half-Heusler ZrPdSn by GW (G₀W₀@PBEsol) => theoretical smallest direct gap 1.555 eV
monoclinic ordered Ta$_{0.5}$Nb$_{0.5}$As$_{0.25}$P$_{0.75}$ [Cm] by AM05 => theoretical electronic band gap 0.0 eV
cubic Hf$_2$RuCu intermetallic [Fm$\bar{3}$m], under uniaxial strain of +1.6% in the [110] direction, other dimensions fixed by r²SCAN+SOC => theoretical electronic band gap 0.0 eV
hexagonal MgLuZn intermetallic [P$\bar{6}$2m] by DFT-PBEsol (remark: without LO-TO splitting) => highest optical phonon frequency at Γ 271 cm^-1
cubic MoMn$_2$Al intermetallic [Fm$\bar{3}$m] by rVV10 => theoretical electronic band gap 0.0 eV
Co3PdN [Pm-3m] by BEEF-vdW => volume 11 Å3/atom
trigonal FrLi$_3$S$_2$ (francium lithium sulfide) [P$\bar{3}$m1], (10$\bar{1}$0)-plane biaxial strain: +1% by DFT-PBEsol => strain-induced change in total energy 0.237 meV atom⁻¹, average in-plane stress (tensile positive) 0.112 GPa
trigonal ordered In$_{0.5}$Al$_{1.5}$NAs [P3m1], cell parameters taken from GaAl$_3$N$_2$As$_2$ by DFT-r2SCAN => electronic DOS in a window of about ±0.2 eV centered on the Fermi energy 0.070 states/eV per atom
monoclinic Ca$_2$ZrSnN$_4$ (calcium zirconium tin nitride) [P2/m] by DFT-PBEsol => m$_e$* 0.40 m₀
trigonal KAgTiF$_6$ (potassium silver titanium fluoride) [P312] by HSE06+BSE => ground-state direct-exciton binding energy 2.438 eV, lowest dipole-allowed exciton energy 2.199 eV
WC-type MoP, (11$\bar{2}$0)-plane biaxial strain: -3% by DFT-r2SCAN => electronic DOS in a window of about ±0.2 eV centered on the Fermi energy 0.399 states/eV per atom, mean Fermi speed 6.081 10⁵ m/s, strain-induced change in total energy 40.19 meV atom⁻¹, average in-plane stress (tensile positive) -15.10 GPa
tetragonal ordered Sn$_{0.5}$Ge$_{0.25}$Si$_{0.25}$ [P$\bar{4}$m2], (001)-plane biaxial strain: -1.5% by GFN1-xTB (tight binding) => strain-induced change in total energy 2.792 meV atom⁻¹, average in-plane stress (tensile positive) -1.068 GPa
PdIn2F6 [Fm-3m] by DFT-HSE06 => theoretical smallest direct gap 1.714 eV
tetragonal Mg$_2$LaZn$_2$ intermetallic [I4/mmm], (110)-plane biaxial strain: -3% by DFT (LDA) => electronic DOS in a window of about ±0.2 eV centered on the Fermi energy 0.880 states/eV per atom, average in-plane stress (tensile positive) -2.893 GPa
rhombohedral MnRh$_2$In intermetallic [R$\bar{3}$m] by rMS-RPBEl => net magnetization 0.0 μB/atom
ZnY2F8 [C2/m] by HSE06+BSE => ground-state direct-exciton binding energy 2.578 eV, n$_{BSE}$(589 nm) 1.602
hexagonal Ba$_2$PdAuP$_2$ (barium palladium gold phosphide) [P$\bar{6}$m2], pressurized to 2 GPa by DFT (LDA) (remark: doubtful: the average over energy may be far from the value at the Fermi level itself, and can even change the other way) => electronic DOS in a window of about ±0.2 eV centered on the Fermi energy 0.230 states/eV per atom
tetragonal PtZnAg$_2$ intermetallic [P4mm] by DFT-r2SCAN => intrinsic resistivity at 300 K 4 uOhm cm
hexagonal Mo$_2$Si (molybdenum silicide) [P$\bar{6}$2m] by DFT-PBEsol => volume 14 Å3/atom
orthorhombic Al$_4$NP$_2$As [Pmm2], under uniaxial strain of +1% in the [001] direction by DFT (LDA) => volume 18 Å3/atom
AgNbWAl9 [Fmm2] by DFT-r2SCAN => volume 16 Å3/atom
tetragonal HfIr$_2$Si$_2$ (hafnium iridium silicide) [I4/mmm] by PET-OMat-S (machine-learned potential) => lowest ω$_{opt}$(Γ) (< 0 if imaginary) 55.16 cm^-1
cubic Ba$_4$Zr$_3$PbO$_{12}$ (barium zirconium lead oxide) [Im$\bar{3}$m], under uniaxial strain of -1.6% in the [111] direction by r²SCAN+rVV10 => strain-induced change in total energy 2.650 meV atom⁻¹, σ (uniaxial, tension positive) -3.566 GPa
hexagonal Ti$_6$AlSb$_2$ (titanium aluminum antimonide) [P$\bar{6}$2m] by DFT-PBEsol => elastic stiffness constant C$_{33}$ 138.2 GPa, elastic stiffness constant C$_{44}$ 68.37 GPa, Poisson's ratio (Hill) 0.304, v$_L$ (polycrystal) 5.769 km s⁻¹, shear sound speed (polycrystalline) 3.063 km s⁻¹, elastic Debye temperature θ$_D$ 390.4 K